First-principles data

When an O atom (bonded to 3 Ga; 3.87 Å from the defect) at an O vacancy (charge 0; the missing O was bonded to 1 Ga and 3 Zn; nearest metals Ga at 1.6 Å, Zn at 1.7 Å, Zn at 2.5 Å, Zn at 2.6 Å and Zn at 3.7 Å) in a-InGaZnO4 at a low density of 5.24 g/cm³ is calculated with HSE06 on r2SCAN geometries (remark: such values missed their lab check; a learned potential made the glass), the C_Q(¹⁷O) is 6.02 MHz.
We ran HSE06 on r2SCAN geometries on an O atom (bonded to 2 Ga and 1 Zn; 2.70 Å from the defect) at interstitial H (charge -1; as a hydroxyl; nearest metals Zn at 2.4 Å, Ga at 2.5 Å, In at 2.5 Å, In at 3.0 Å and Ga at 3.2 Å) in amorphous 2:2:1 indium-gallium-zinc oxide (remark: such values missed their lab check; a learned potential made the glass; it may ionize in a larger cell; metals trap two of the electrons, and in HSE06 such forms are almost never as stable as charge +1) and found that its C_Q(¹⁷O) is 5.04 MHz.
We ran HSE06 on r2SCAN geometries on an O atom (bonded to 2 In and 1 Ga; 2.89 Å from the defect) at an O vacancy holding two H (charge 0; as two H on metals; the missing O was bonded to 2 In, 1 Ga and 1 Zn; nearest metals Ga at 2.0 Å, In at 2.4 Å, Zn at 2.4 Å, In at 2.5 Å and In at 3.2 Å) in amorphous In-Ga-Zn oxide (In:Ga:Zn = 4:1:1) (remark: such values missed their lab check; a learned potential made the glass) and found that its C_Q(¹⁷O) is 5.18 MHz.
When an O atom (bonded to 1 In and 2 Ga at 1.83 to 2.27 Å) in amorphous In-Ga-Zn oxide (In:Ga:Zn = 2:1:1) (defect-free, quenched sample 5) is calculated with DFT (r2SCAN) (remark: such values missed their lab check; a learned potential made the glass), the C_Q(¹⁷O) is 4.12 MHz and the electric field gradient asymmetry parameter is 0.32.